Calculated properties

Ba3 Cu3 O12 Sc4 in #140 by r²SCAN and HSE06 → electronic permittivity 4.22, ionic permittivity 18.5, refractive index 2.06, birefringence 0.020, reflectance below the gap 0.119, electronic polarisability 36.8 Å³ per formula unit
Ba1 In2 Te4 in #97 by r²SCAN and r²SCAN+rVV10 → electronic permittivity 7.70, ionic permittivity 4.35, refractive index 2.77, birefringence 0.450, reflectance below the gap 0.221, electronic polarisability 43.1 Å³ per formula unit
Ba2 Nb2 O10 Te1 in #61 by r2SCAN → electronic permittivity 3.82, ionic permittivity 12.2, refractive index 1.95, birefringence 0.132, reflectance below the gap 0.104, electronic polarisability 26.1 Å³ per formula unit
Br3 Cs1 in #62 by HSE06 → electronic permittivity 3.42, refractive index 1.85, birefringence 0.398, reflectance below the gap 0.089, electronic polarisability 16.2 Å³ per formula unit
O4 V1 Zr1 in #13 by HSE06 → electronic permittivity 5.53, refractive index 2.35, birefringence 0.160, reflectance below the gap 0.163, electronic polarisability 8.98 Å³ per formula unit
Ag6 F8 Sr1 in #148 by r2SCAN → electronic permittivity 3.39, ionic permittivity 6.76, refractive index 1.84, birefringence 0.004, reflectance below the gap 0.088, electronic polarisability 24.8 Å³ per formula unit
Pt1 S8 Sn3 in #166 by r²SCAN and r²SCAN+rVV10 → electronic permittivity 7.09, ionic permittivity 4.96, refractive index 2.66, birefringence 0.680, reflectance below the gap 0.206, electronic polarisability 43.2 Å³ per formula unit
HgI2-type ZnCl$_2$ by HSE06 → electronic permittivity 2.95, refractive index 1.72, birefringence 0.058, reflectance below the gap 0.070, electronic polarisability 6.65 Å³ per formula unit [observed: ZnCl2 (α, I-42d): refractive index = 1.713 (at 589 nm, higher of two principal indices)]